| Crystal | Symmetry | Theory | Electron density of states mass [m_e] | Effective density of conduction states at 300 K [per cm³] | Distance to the next conduction band [eV] | Hole mass [m_e] | Hole density of states mass [m_e] | Effective density of valence states at 300 K [per cm³] |
|---|---|---|---|---|---|---|---|---|
| CdNaK2Cl5 | Cmc2_1 | r²SCAN+rVV10 | 0.52 | 9.3e+18 | 0.42 | 8.0 | 11 | 9.7e+20 |